Task: estimate the HSE06 result for a Co dopant on a Si site in zinc-blende carborundum (3C polytype, charge 0, spin 1/2, about Cs symmetry, nucleus: Si with 4 C at 1.88 to 1.90 Å, 3.08 Å from the atom with the most spin, mean of 2 alike, the higher in isotropic coupling's size of 2 such) (remark: the isotropic part lacks core polarization).
Answer: isotropic hyperfine constant a(²⁹Si) -11.4 MHz and A_dip(²⁹Si) (A∥ = A_iso + 2A_dip) -0.80 MHz